First-principles data

- KNaAg2Se2 (space group Cm): SevenNet-0 (machine-learned potential) (remark: doubtful: the cell and its end members may not have kept one structure) mixing energy relative to KAg₃Se₂ and KNa₃Se₂ in the C2/m structure -19.32 meV atom⁻¹